Simulation summary

DFT-r2SCAN predicts that Al₃O₇Sb in R3m (in the Al₃PO₇ lattice) has a hole conductivity effective mass (directional harmonic mean) of 1.995 mₑ, a Hill-averaged shear modulus GH of 52.52 GPa, an E_Hill of 144.9 GPa, a C11 of 293.2 GPa and a C12 of 224.5 GPa. DFT-PBEsol predicts that Ge₂NiRu₂ in P4/mbm (external pressure of 5 GPa) has an atomic volume of 13.4 Å^3/atom. PET-OMAD-S (machine-learned potential) gives MgSeTe₂Zn₂ in P3m1 a ΔHf of -0.59 eV atom⁻¹. DFT-r2SCAN gives ordered Sn₀.₅Ge₀.₅Se₀.₂₅Te₀.₇₅ in Cm (+4.5% shear deformation between [010] and [001]) a strain energy per atom of 5.395 meV per atom and a tangential stress of 1.293 GPa. MACE-MPA-0 (machine-learned potential) gives CuPd₂Sc₃ in P3̄m1 (in the Sc₃Au₂Cu lattice) a bulk modulus B0 of 70 GPa. DFT-r2SCAN predicts that Co₂FePb in Fm3̄m (in the FeCo₂Ga lattice) has a C12 of 338.7 GPa, a C44 of 165.2 GPa, a largest on-site spin moment of 3.061 Bohr magnetons, an isotropic Poisson ratio (VRH) of 0.369, a polycrystalline longitudinal sound velocity of 6.122 km s⁻¹ and a S-wave velocity of the polycrystalline material of 2.786 km s⁻¹. SevenNet-l3i5 (machine-learned potential) gives Ag₄Cu in Immm a ΔHf of 0.06 eV atom⁻¹. DFT-HSE06 predicts that TlInCuCl2Br2 in I4mm has an electronic density of states near the Fermi level (within about 0.4 eV) of 0.313 states/eV per atom. evGW@r²SCAN predicts that Ga5N2P2As in Imm2 (-2% uniaxial strain along [010]) has a computed direct gap Eg,dir of 1.375 eV. rev-vdW-DF2 predicts that stannite Ag₂Se₄SiZn in I4̄2m (-1% (001) biaxial strain) has a computed E_gap of 0.28 eV. M06-SX predicts that Ba₃Mg₄Sb₆Zn₂ in P31m (uniaxial strain ε = -2.4% along [112̄0]) has a computed direct gap Eg,dir of 1.276 eV. HSE06+D3(BJ) gives S₆Se₄Sn₃Zr₂ in P3m1 a computed direct gap Eg,dir of 1.899 eV. MACE-MPA-0 (machine-learned potential) predicts that Ge₂In₃NbO₁₄Sr₃ in P321 (remark: without LO-TO splitting) has a top zone-centre optical mode of 718 cm^-1. revM06 predicts that La2GeCl2 in R-3m has a computed E_gap of 1.93 eV. DFT-PBEsol gives SiY₂Zn in P4/mmm a ΔHf of -0.52 eV atom⁻¹. DFT-HSE06 predicts that Al₂Cu₄Ni in R3̄m (uniaxial strain ε = +1.6% along [112̄0]) has a computed E_gap of 0.00 eV.